Calculated properties

Within MACE-MPA-0 (machine-learned potential), the InAl2P2As (11-20) surface in P3m1, trigonal (slab thickness = 4.0 Å) is found to have a surface formation energy of 0.6 J m-2.
Within SevenNet-0 (machine-learned potential), the MnP-type PdGe (0 0 1) surface (slab thickness = 6.2 Å) (remark: doubtful) is found to have a surface formation energy of 0.7 J m-2.